First-principles data

Formula  Symmetry  Case  Theory  Remark  Result
Al₈Ni₄Co₂RuIr  Fmm2  -  DFT-PBEsol  -  formation energy -0.69 eV per atom
ZrCoSi  Pnma  Ge substituting for Si, 25% Ge  DFT-HSE06  -  density of states within about 0.4 eV of the Fermi level 0.455 states/eV per atom
In₃Te  R-3m  (11-20) facet, t_film = 6.2 Å  HSE03+SOC  doubtful: it includes the strain energy of another functional's geometry  surface energy 0.26 J/m²
Mn2FeCo  I-4m2  (100) surface, 3.5 Å film  DFT-PBEsol  -  work function 3.97 eV